Simulation summary

RhSi (Pnma), I bound to the Si vacancy, I next to 6 Rh and 4 Si by r2SCAN → shortest I-Rh distance 2.55 Å, shortest I-Si distance 2.88 Å, distance of I from the nearest ideal Si site (a vacated one) 0.13 Å